Calculations on β-molybdenum monoboride with RPBE (remark: not checked against measurements) yield an a-axis Drude plasma energy squared of 35.0 eV², a (ħω_p,b)² of 41.9 eV² and a ħ²ω_p² (Drude, E ∥ c) of 53.0 eV².
With r2SCAN+rVV10//rev-vdW-DF2, we obtain for ZnI2 adsorbed on Cu(111) (remark: the same calculation in rev-vdW-DF2 missed its lab check on binding energies; an adsorbate has partly split; close to its periodic image, so may depend on the cell's size; some starts fell apart, so it may be short-lived) a harmonic free energy of adsorption at 10 Pa and 200 °C of -1.14 eV, a harmonic free energy of adsorption at 10 Pa and 300 °C of -0.91 eV and a harmonic free energy of adsorption at 10 Pa and 400 °C of -0.67 eV.
With r2SCAN, we obtain for the Si vacancy in C54 titanium disilicide (remark: not checked against measurements) a V_rel of -0.4 Å3, a strain derivative of the formation energy under tensile biaxial strain in the (001) plane of 14 meV/% and a formation energy change per unit tensile strain under [100] uniaxial stress of -4 meV/%.
Calculations on a Ga atom (with a share of the trapped electrons; neighbours O at 1.91, 1.93, 2.06 and 2.23 Å; nearest metal In at 2.68 Å; 1.56 Å from the defect) at an O vacancy (charge 0; the missing O was bonded to 1 In and 2 Ga; nearest metals Ga at 1.6 Å, In at 1.7 Å, Ga at 2.4 Å, Zn at 2.6 Å and In at 3.4 Å) in a-InGaZnO (In:Ga:Zn = 3:1:1) with r2SCAN (remark: not checked against measurements; a learned potential made the glass; with the core hole its sign may differ) yield an initial-state chemical shift of the Ga 1s binding energy from its mean in the defect-free film of 0.52 eV and a Ga 1s binding energy shift in the initial-state approximation, relative to the same atom without the defect of 0.36 eV.
With RPBE//r2SCAN+rVV10, we obtain for the reaction La* + 3 Hhfac(g) → La vacancy holding 3 H + La(hfac)3(g) at a top La atom (originally bonded to 6 O) on unfunctionalized hexagonal La2O3(0001) (surface area of 1.20 nm² per cell) (remark: r2SCAN+rVV10 missed its lab check on which materials etch) an overall ΔE per removed atom of -2.53 eV.
Calculations on gaseous MoCl5(AsH3) (name: (arsine)pentachloromolybdenum) with ωB97X-D3(BJ) yield a maximum Hirshfeld spin population ρs(Cl) of 0.05 and a Hirshfeld spin population on the arsine ligand of -0.01.
Calculations on the reaction O-H* + Si2Cl6 → O-SiCl3* + SiHCl3 (first ligand exchange; SiCl3 = trichlorosilyl) on α-cristobalite SiO2(101) with a single-silanol surface concentration of 4.9 × 10¹⁴ cm⁻² (in-plane supercell area of 1.63 nm²) with transition-state theory on RPBE//r2SCAN+rVV10 (remark: r2SCAN+rVV10 missed its lab check on barriers; a higher saddle may lie on the way) yield a lg(r/s⁻¹) per vacant site for reaction from the gas phase at 100 °C and 1 Torr of -28.6, a lg(r/s⁻¹) per vacant site for reaction from the gas phase at 200 °C and 1 Torr of -22.6, a lg(r/s⁻¹) per vacant site for reaction from the gas phase at 300 °C and 1 Torr of -18.8 and a lg(r/s⁻¹) per vacant site for reaction from the gas phase at 400 °C and 1 Torr of -16.0.
Calculations on the reaction O-[C4H12NSi]* + MoO2Br2 → O-MoOBr2(O[C4H12NSi])* at a full inhibitor layer of bis(dimethylamino)dimethylsilane (bound by SiMe2(NMe2)2 + H* → SiC4H12N* + C2H7N; 1.8 per nm²) on a-Al2O3 with an OH site density of 7.2 sites/nm² (10 Pa gas pressure, 1.11 nm² cell) with transition-state theory on rev-vdW-DF2//r2SCAN+rVV10 (remark: not checked against measurements; from a constrained structure, not a true saddle; one patch of a glass that a learned potential made; the slab has a lower form; with estimated vibrations) yield a lg(k/s⁻¹) for the reaction starting from the adsorbed state, 400 °C of -4.4.
Calculations on the band of the bend of SiH bonded to two Ge (mixed with the bend of H bonded to two Si; the lower in wavenumber of 2 such; one mode per cell) at the reacting site after the step Cl* + H* → HCl(g) (with both atoms from the first of two neighbouring top atoms that aren't dimerised (SiH-Cl and SiH-H); each site atom also has an outer H) on otherwise H-covered Ge(001)-2×1, with its top layer of Si (in-plane cell area of 2.6 nm²) with r2SCAN+rVV10 (remark: not checked against measurements; this method's intensities are noisy on Si and Ge, and weak ones by twofold or more; the product may have lower forms) yield an absolute IR intensity A per cell (E-field perpendicular to the surface) of 0.6 km/mol.
With harmonic transition-state theory on RPBE//rev-vdW-DF2, we obtain for the MoSi2(10-11) surface reaction CHNH* → HCN* + H* (hexagonal crystal structure, Si-terminated slab) a lg(k_fwd/s⁻¹) at 200 °C of 2.0, a lg(k_fwd/s⁻¹) at 300 °C of 4.0, a lg(k_fwd/s⁻¹) at 400 °C of 5.4 and a log10 of the reverse reaction rate per site in s⁻¹ at unit coverages and 300 °C of 4.5.
Calculations on Si at the Σ3 (111)[1-10] symmetric tilt grain boundary (coherent twin) in fcc Rh (1.33 solute atoms per nm²) with r2SCAN (remark: this method missed its lab check) yield a minimum segregation energy over all sites, relative to the most stable bulk Rh site (negative if bound) of -0.07 eV.
Calculations on solid Al(iPr-amd)3 (molecular crystal, space group R3, 1 formula unit per primitive cell, hypothetical packing copied from the In analogue, an ordered model of a disordered crystal) with r2SCAN+rVV10//rev-vdW-DF2 (remark: the same calculation in rev-vdW-DF2 missed its lab check on differences between like compounds) yield a sublimation energy excluding zero-point and thermal contributions of 152.8 kJ/mol and a subl. enthalpy (298 K) of 149.3 kJ/mol.